Calculated properties

1. monoclinic Pb4Cu2Se3S2 in C2/m, monoclinic: r2SCAN crystallographic density Dx 7.47 g/cm3, signed distance to the hull of all other phases (positive above) 44 meV/atom, E_coh per atom 3.46 eV per atom
2. rhombohedral Li2Lu2CO2 in R-3m, rhombohedral: r2SCAN shear modulus G 98 GPa, modulus of elasticity in tension 233 GPa